First-principles data

Task: estimate the r2SCAN result for AlIn₂NAs₂ (P3̄m1).
Answer: V/N 17.8 Å³ per atom

Q: What does PBEsol give for MoNiF₆ (R3̄)?
A: The compression modulus is 32 GPa.

Task: estimate the PBEsol result for Ti2Ag (I4/mmm) (-1.5% uniaxial strain along [001]).
Answer: V/N 16.6 Å³ per atom

Q: What does PBEsol give for Ti₂ZrBa₃O₉ (Pmm2) (under biaxial strain of +3% in the (010) plane)?
A: The V/N is 14.0 Å³ per atom.